DFT results

In experiments on ZnSe (phase not stated), the band gap is 2.7 eV (300 K, direct; zincblende and wurtzite not distinguished). r2SCAN + spin-orbit coupling gives ZnSe (space group R3m) a r2SCAN gap with the coupling of 1.78 eV.
r2SCAN+U gives Bi6Zn3Fe4O24 (space group P-1) an electron mass (at 19° from the normal to the ab plane) of 0.30 m_e and an electron mass (across that direction) of 0.32 m_e.